DFT results

formula	space group	functional	result
HfNbCN	R3m	DFT (PBEsol)	density of states within about 0.4 eV of the Fermi level 0.313 states/eV per atom
ScInF6	R-3	PET-OMat-S (machine-learned potential)	volume 17 Å³ per atom